First-principles data

According to r2SCAN meta-GGA, a native N interstitial (N_i) in β-silicon nitride [No. 176] (-1 charge state, on the nitrogen site with 3 silicon neighbors between 1.73 and 1.74 Å) (remark: such values missed their lab check) has a N 1s binding energy shift relative to defect-free bulk in the initial-state approximation (single atom 0.0 Å from the defect centre) of -0.63 eV, a N 1s binding energy shift relative to defect-free bulk in the initial-state approximation (single atom 1.5 Å from the defect centre) of -0.48 eV, a N 1s binding energy shift relative to defect-free bulk in the initial-state approximation (single atom 2.3 Å from the defect centre) of -1.06 eV, a N 1s binding energy shift relative to defect-free bulk in the initial-state approximation (single atom 2.5 Å from the defect centre) of -0.83 eV, an initial-state ΔE_B(N 1s), defective minus perfect crystal, for a single atom 2.7 Å from the defect centre (lower signed value of 2 site types there) of -0.76 eV and a mean N 1s BE shift vs. defect-free bulk in the initial-state approximation (2 atoms 2.7 Å from the defect centre, higher-valued of 2 groups at this distance) of -0.55 eV.